Calculated properties

Crystal & Symmetry & Case & Method & Remark & Result \\
\hline
Ba3Hf2VO9 & P-3m1 & - & PBEsol+DMFT & - & largest long-lived d-shell local moment in the paramagnetic state 0.980 μ_B; largest instantaneous d-shell magnetic moment 1.527 μ_B \\
Mo3VS5Se3 & P3m1 & - & PBEsol+DMFT & - & largest long-lived d-shell local moment in the paramagnetic state 0.514 μ_B; largest instantaneous d-shell magnetic moment 1.845 μ_B \\
tetragonal ruthenium sesquisilicide & - & - & PBEsol+DMFT & - & largest long-lived d-shell local moment in the paramagnetic state 0.000 μ_B; largest instantaneous d-shell magnetic moment 1.419 μ_B \\
Ni2GaP & - & (010) film, about 8 Å thick (on the ordered crystal's own axes), with As for the outermost P & PBEsol+DMFT & - & largest long-lived d-shell local moment in the paramagnetic state 0.051 μ_B; largest instantaneous d-shell magnetic moment 1.004 μ_B; mass enhancement factor 1.175 \\
Sc3CoPd2 & P4/mmm & - & PBEsol+DMFT & - & largest long-lived d-shell local moment in the paramagnetic state 0.299 μ_B; largest instantaneous d-shell magnetic moment 1.438 μ_B \\
Rb2NbCl6 & Fm-3m & S-on-Cl substitution, site fraction 1/24 & PBEsol+DMFT & - & largest long-lived d-shell local moment in the paramagnetic state 0.919 μ_B; largest instantaneous d-shell magnetic moment 1.601 μ_B \\
NiAsS & Pca21 & (010) surface, 11.2 Å film & PBEsol+DMFT & - & largest long-lived d-shell local moment in the paramagnetic state 0.195 μ_B; largest instantaneous d-shell magnetic moment 1.063 μ_B; mass enhancement factor 1.343 \\
MnCo4(100) slab & I4/m & 8.2 Å slab & PBEsol+DMFT & - & largest long-lived d-shell local moment in the paramagnetic state 3.818 μ_B; largest instantaneous d-shell magnetic moment 3.922 μ_B \\
BaMnWO6 & P312 & neutral vacant O site, 27-atom simulation cell & PBEsol+DMFT & - & largest long-lived d-shell local moment in the paramagnetic state 3.853 μ_B; largest instantaneous d-shell magnetic moment 3.945 μ_B \\
Y2Ni2Ga & Immm & (100) surface, 4.1 Å film & PBEsol+DMFT & - & largest long-lived d-shell local moment in the paramagnetic state 0.073 μ_B; largest instantaneous d-shell magnetic moment 1.001 μ_B; mass enhancement factor 1.097 \\
TaFe4Au & F-43m & neutral vacant Ta site, 24-atom simulation cell & PBEsol+DMFT & - & largest long-lived d-shell local moment in the paramagnetic state 1.750 μ_B; largest instantaneous d-shell magnetic moment 2.335 μ_B \\
Ba2CuTeO6 & I4/mmm & Nb-on-Te substitution, site fraction 1/4 & PBEsol+DMFT & - & largest long-lived d-shell local moment in the paramagnetic state 0.838 μ_B; largest instantaneous d-shell magnetic moment 1.012 μ_B \\
purple plague (AuAl2) & Fm-3m & Mo-on-Au substitution, doped with 12.5% molybdenum & PBEsol+DMFT & - & largest long-lived d-shell local moment in the paramagnetic state 0.184 μ_B; largest instantaneous d-shell magnetic moment 1.750 μ_B \\
Zr2VCN2 & P3m1 & - & PBEsol+DMFT & - & largest long-lived d-shell local moment in the paramagnetic state 0.305 μ_B; largest instantaneous d-shell magnetic moment 1.803 μ_B \\
FeRh4(101) slab & I4/mmm & 7.9 Å slab & PBEsol+DMFT & not the ground state & largest long-lived d-shell local moment in the paramagnetic state 2.769 μ_B; largest instantaneous d-shell magnetic moment 2.964 μ_B \\
RuSn2 & I4/mcm & - & PBEsol+DMFT & - & largest long-lived d-shell local moment in the paramagnetic state 0.114 μ_B; largest instantaneous d-shell magnetic moment 1.456 μ_B \\
Ru4Bi7Pb & Cm & - & PBEsol+DMFT & - & largest long-lived d-shell local moment in the paramagnetic state 0.106 μ_B; largest instantaneous d-shell magnetic moment 1.447 μ_B; mass enhancement factor 1.099 \\
Mg2MnAu9 & P4/mmm & - & PBEsol+DMFT & doubtful: differences from other cells or methods may come from unequal k-meshes, smearings or other settings & largest long-lived d-shell local moment in the paramagnetic state 4.017 μ_B; largest instantaneous d-shell magnetic moment 4.085 μ_B \\
Cu2CdSiS4 & Pmn21 & Co substituting for Cd, 1 in 4 & PBEsol+DMFT & - & largest long-lived d-shell local moment in the paramagnetic state 2.857 μ_B; largest instantaneous d-shell magnetic moment 2.893 μ_B \\
Mo & Im-3m & - & PBEsol+DMFT & - & largest long-lived d-shell local moment in the paramagnetic state 0.066 μ_B; largest instantaneous d-shell magnetic moment 1.749 μ_B; mass enhancement factor 1.102 \\
L12 Ni3Sn & Pm-3m & - & PBEsol+DMFT & - & largest long-lived d-shell local moment in the paramagnetic state 0.093 μ_B; largest instantaneous d-shell magnetic moment 0.985 μ_B \\
Ru2O5 & C2/m & neutral vacant Ru site, 28-atom simulation cell & PBEsol+DMFT & - & largest long-lived d-shell local moment in the paramagnetic state 0.334 μ_B; largest instantaneous d-shell magnetic moment 1.705 μ_B \\
VPd5(010) slab & Cmmm & 5.7 Å slab & PBEsol+DMFT & - & largest long-lived d-shell local moment in the paramagnetic state 1.038 μ_B; largest instantaneous d-shell magnetic moment 2.119 μ_B; mass enhancement factor 1.692 \\
full-Heusler MnCo2Ge & - & As-on-Mn substitution, doped with 12.5% arsenic & PBEsol+DMFT & - & largest long-lived d-shell local moment in the paramagnetic state 3.450 μ_B; largest instantaneous d-shell magnetic moment 3.619 μ_B \\